Task: estimate the DFT-r2SCAN result for CsScS₂ in P6₃/mmc (0.5 GPa).
Answer: volume 25.6 Å³/atom

Task: estimate the DFT-HSE06 result for Mn₂NiSn₃ in Cmmm.
Answer: volume 20.4 Å³/atom